Calculated properties

Task: estimate the DFT-LDA result for PBr$_3$ in P6$_3$ (remark: doubtful: it includes the strain energy of another functional's geometry).
Answer: ΔH$_f$ -0.62 eV/atom

Q: What does SevenNet-0 (machine-learned potential) give for Y4HfZrO10 in Amm2?
A: The ΔH$_f$ is -3.55 eV/atom.

Q: What does GGA-PBE give for CdCo$_2$O$_3$ in I-4m2 (remark: not the ground state)?
A: The ΔH$_f$ is -0.75 eV/atom.

Task: estimate the PET-OMAD-S (machine-learned potential) result for WSiAs in P4/nmm.
Answer: ΔH$_f$ -0.17 eV/atom

Task: estimate the PBE+U result for NdPb2VO6 in C2/c.
Answer: ΔH$_f$ -2.33 eV/atom

Task: estimate the r²SCAN result for SnC$_8$Si in P1 (P1 ordering, 80% unlike pairs) (remark: doubtful: it includes the strain energy of another functional's geometry).
Answer: ΔH$_f$ 0.79 eV/atom

Q: What does GGA-PBEsol give for cubic SrSnO3 in Pm-3m?
A: The ΔH$_f$ is -2.29 eV/atom.

Q: What does r²SCAN give for GaP in Pa-3 (remark: doubtful: it includes the strain energy of another functional's geometry)?
A: The ΔH$_f$ is -0.33 eV/atom.
In the lab, GaP (cubic, F-43m) shows a formation enthalpy of -102 kJ/mol.

Q: What does DFT-LDA give for Sn4GeSi3 in Pmm2?
A: The ΔH$_f$ is 0.12 eV/atom.

Task: estimate the WC result for LuGaO$_3$ in C2/m (remark: doubtful: it includes the strain energy of another functional's geometry).
Answer: ΔH$_f$ -2.63 eV/atom

Task: estimate the MACE-MPA-0 (machine-learned potential) result for PbZnO$_2$ in P4/nmm (remark: doubtful: it includes the strain energy of another functional's geometry).
Answer: ΔH$_f$ -1.20 eV/atom

Task: estimate the MACE-MPA-0 (machine-learned potential) result for TiZrCu in I4mm.
Answer: ΔH$_f$ -0.11 eV/atom

Q: What does DFT-LDA give for CaPbF$_4$ in P4/mmm?
A: The ΔH$_f$ is -3.33 eV/atom.

Task: estimate the GGA-PBE result for Ta$_8$C$_3$N$_5$ in Pmm2 (Pmm2 ordering, 42% unlike pairs).
Answer: ΔH$_f$ -0.80 eV/atom

Task: estimate the r²SCAN result for VWB$_4$ in P-6m2 (remark: doubtful: it includes the strain energy of another functional's geometry).
Answer: ΔH$_f$ -0.51 eV/atom

Task: estimate the GGA-PBE result for YNiC$_2$ in Amm2.
Answer: ΔH$_f$ -0.41 eV/atom